| Compound | Symmetry | Case | Theory | Mean IS (vs. metallic Ir) [mm/s] |
|---|---|---|---|---|
| Lu2HfIr3 | P4/mmm | 193Ir Mössbauer spectrum | DFT-r2SCAN | 1.13 |
| GaIr₆Fe₅ | Cmmm | 193Ir Mössbauer spectroscopy | DFT-r2SCAN | -0.20 |
| PtIr₂CoLa₆ | R3 | 193Ir Mössbauer spectroscopy | DFT-r2SCAN | 3.43 |
| Ir₈Ni₂V | C2/m | 193Ir Mössbauer spectroscopy | DFT-r2SCAN | 0.52 |
| Y2NiIr4Si3 | P-4m2 | 193Ir Mössbauer spectrum | DFT-r2SCAN | 0.73 |
| IrTe₃ | P2₁/c | 193Ir Mössbauer spectroscopy | r²SCAN+rVV10 | -0.52 |
| Al₃Ir₄Ta | P4/mmm | 193Ir Mössbauer spectroscopy | DFT-r2SCAN | -0.02 |
| Fe3Ir3Ga2 | Pmmm | 193Ir Mössbauer spectrum | DFT-r2SCAN | -0.47 |
| Ir₅Mg₂Si₃ | Cmc2₁ | 193Ir Mössbauer spectroscopy | DFT-r2SCAN | -0.32 |
| La3Ir4Ge4 | Immm | 193Ir Mössbauer spectrum | DFT-r2SCAN | 0.18 |
| Al₃Ir₂La | C2/m | 193Ir Mössbauer spectroscopy | DFT-r2SCAN | 1.27 |
| Ir₄RhNb₅ | P4/mmm | 193Ir Mössbauer spectroscopy | DFT-r2SCAN | 1.11 |
| Ir₅HfSc₄ | P4/mmm | 193Ir Mössbauer spectroscopy | DFT-r2SCAN | 1.19 |
| MgIr₃S₆O₂₄ | R3 | 193Ir Mössbauer spectroscopy | DFT-r2SCAN | -2.52 |
| PtIr₃Sr₂Ge₄ | P4̄m2 | 193Ir Mössbauer spectroscopy | DFT-r2SCAN | 0.34 |
| Sn₃ZnIr₄La₂ | P4̄m2 | 193Ir Mössbauer spectroscopy | DFT-r2SCAN | -0.11 |
| PtIr₇Rh₂ | P1̄ | 193Ir Mössbauer spectroscopy | DFT-r2SCAN | 0.10 |
| IrRhHf₂As₂ | Pm | 193Ir Mössbauer spectroscopy | DFT-r2SCAN | 0.41 |
| Sr2Ir3AuGe4 | P-4m2 | 193Ir Mössbauer spectrum | DFT-r2SCAN | 0.38 |
| Ti4NbIr3 | Pmmm | 193Ir Mössbauer spectrum | DFT-r2SCAN | 1.37 |
| Ir₆WZr | P6̄m2 | 193Ir Mössbauer spectroscopy | DFT-r2SCAN | 0.52 |
| Al₂CuPdIr₂Ti₂ | P4̄m2 | 193Ir Mössbauer spectroscopy | DFT-r2SCAN | 1.28 |
| ordered YIr₂Sn₀.₅Ge₁.₅ | P4̄m2 | 193Ir Mössbauer spectroscopy | DFT-r2SCAN | 0.05 |
| Cr5Ir6Ga | Immm | 193Ir Mössbauer spectrum | DFT-r2SCAN | 0.76 |
| Ir₃LuBa₄O₁₂ | R3̄m | 193Ir Mössbauer spectroscopy | DFT-r2SCAN | -0.57 |
| Ir₅MoSc₂B₂ | P4/mbm | 193Ir Mössbauer spectroscopy | DFT-r2SCAN | 0.47 |
| W2RhIr5 | Amm2 | 193Ir Mössbauer spectrum | DFT-r2SCAN | 0.50 |
| Ir₃RuCa₂Ba₆O₁₈ | Cm | 193Ir Mössbauer spectroscopy | DFT-r2SCAN | 0.13 |
| Mg4Ir2InSi | P-6m2 | 193Ir Mössbauer spectrum | DFT-r2SCAN | 0.35 |
| Ga₁₆Ir₇Zr₆ | Fm3̄m | 193Ir Mössbauer spectroscopy | DFT-r2SCAN | -0.09 |
| Ir₃Sr | R3̄m | 193Ir Mössbauer spectroscopy | DFT-r2SCAN | 1.03 |
| Ir₃FeCa₂Ge₄ | P4̄m2 | 193Ir Mössbauer spectroscopy | DFT-r2SCAN | 0.58 |